Computed values

When a neutral O interstitial in MnPd3 (P63/mmc) (24-atom cell, Mn-rich) is calculated with r²SCAN+rVV10 (remark: doubtful: it includes the strain energy of another functional's geometry), the ΔE$_f$ is -0.60 eV.

We ran hybrid DFT (HSE06) on substitutional S on the O site (next to 1 Ga and 3 Sn) in GaSn$_2$CuO$_4$ (No. 12) (substituted fraction x = 1/16) (remark: doubtful: it includes the strain energy of another functional's geometry) and found that its energy of substitution is 2.97 eV.